First-principles data

crystal	symmetry	theory	valence band effective density of states Nv at 300 K [cm⁻³]	ΔE to next VB (same spin) [eV]	separation of the valence-band edges of the two spin channels [eV]
Fe4Nb2O9	Cc	r2SCAN+U	1.1e+21	0.00	0.02
C13H9CoN5O5	C2/c	r2SCAN+rVV10	8e+20	0.00	0.18